| formula | space group | case | functional | result |
|---|---|---|---|---|
| Co2 Hf1 | P6_3/mmc | hydrogen interstitial | r2SCAN | change in total magnetization of the cell upon insertion of one H atom 0.13 Bohr magnetons; net moment loss −ΔM on addition of one H atom -0.13 Bohr magnetons |
| half-Heusler HfPtGe | F-43m | interstitial H | r2SCAN | change in total magnetization of the cell upon insertion of one H atom 0.00 Bohr magnetons |
| TiTaC2 | I41/amd | interstitial H | r2SCAN | change in total magnetization of the cell upon insertion of one H atom 0.00 Bohr magnetons |
| CrSi2-type NbGe2 | - | hydrogen interstitial | r2SCAN | change in total magnetization of the cell upon insertion of one H atom 0.00 Bohr magnetons |
| Be2 Ga1 N5 Si2 | Cc | hydrogen interstitial | LAK | change in total magnetization of the cell upon insertion of one H atom 1 Bohr magnetons |
| Ga1 Ni2 Si3 | P-4m2 | hydrogen interstitial | r2SCAN | change in total magnetization of the cell upon insertion of one H atom 0.00 Bohr magnetons |
| Os4 Si3 Zn1 | P4/mmm | hydrogen interstitial | r2SCAN | change in total magnetization of the cell upon insertion of one H atom 0.00 Bohr magnetons |
| Lu2NiSi6 | C2/m | interstitial H | r2SCAN | change in total magnetization of the cell upon insertion of one H atom 0.00 Bohr magnetons |